Calculated properties

[HSE06] Cr2ZrS4, film with its surfaces parallel to the (001) planes, film thickness ~11 Å, plane indexed on the ordered lattice, O replacing the outermost S atoms: total magnetic moment per atom = 1.05 μB per atom
[PBEsol] Rh5CoAl4, film with its surfaces parallel to the (110) planes, approximately 8 Å thick: total magnetic moment per atom = 0.30 μB per atom
[LDA] tetragonal CrFe2Al [No. 123]: total magnetic moment per atom = 0.00 μB per atom [experiment: CrFe2Al (L21, Fm-3m): saturation moment per atom 0.417 μB (4.2 K)]
[r²SCAN] tetragonal ZrMnPt2 [No. 139]: total magnetic moment per atom = 1.04 μB per atom
[r²SCAN] hexagonal Hf2Mn3Ge(10-10) surface [No. 194], t_film = 8.5 Å: total magnetic moment per atom = 1.47 μB per atom
[GAM] MnAu2Zn, film with its surfaces parallel to the (110) planes, approximately 9 Å thick: total magnetic moment per atom = 1.12 μB per atom
[PBEsol] tetragonal Dy2Pd2Cd [No. 127]: total magnetic moment per atom = 1.89 μB per atom
[PBEsol] orthorhombic Fe2CoPt3(010) surface [No. 65], t_film = 11.4 Å: total magnetic moment per atom = 1.50 μB per atom